Computed values

r²SCAN predicts that SrRu₃B₂ [P6/mmm, hexagonal] (non-spin-polarized) has a computed band gap of 0.00 eV.

a fit to the RPA's screening (on r2SCAN's bands) gives NaTl₃Cl₄ [Pm3̄m, cubic] a screening parameter of 1.14 Å⁻¹.